Simulation summary

Compound; Space group; Case; Functional; Remark; V/N [Å³/atom]
La₄CoBiSb; #38; uniaxial [100] strain of -1.5%; DFT (PBEsol); -; 28.6
HfTaSiGe; #11; -; DFT (r2SCAN); -; 16.6
Ni3Cu5; P4mm; +2% uniaxial strain along [110]; DFT (r2SCAN); -; 11.1
NiAuSn₈; #21; (001)-plane biaxial strain: -3%; DFT (r2SCAN); -; 23.1
Sn₃Si₁₃; #160; -; DFT (r2SCAN); -; 22.6
CsHfCl₃; #194; -; DFT (r2SCAN); -; 28.5
perovskite-type Mn₄C; -; -; DFT (PBEsol); doubtful; 10.3
NiHf; #166; -; DFT (r2SCAN); -; 16.8
Fe₆PtPdAg₂; #99; -; DFT (PBEsol); -; 13.3
TaVS₂Se₂; #160; -; r2SCAN+D3(BJ); -; 19.7
C15b Laves phase MgCu₄Sn; -; uniaxial [001] strain of -0.75%; DFT (r2SCAN); -; 14.2
Ti₂ZrRuN₄; #187; -; DFT (r2SCAN); -; 10.5